First-principles data

Compound; Symmetry; Case; Functional; Remark; Result
Ba5In; P4/mmm, No. 123; -1.2% biaxial strain in the (100) plane; HSE12; without LO-TO splitting; highest zone-center phonon frequency 82 cm-1
CNTiW; R3m, No. 160; at 7.5 GPa; GGA-PBEsol; -; lowest optical phonon at the zone centre (negative if imaginary) 182.2 cm⁻¹